Simulation summary

NH4ReCl6 in C2/c by r²SCAN+rVV10 => volume per atom 16.8 Å3/atom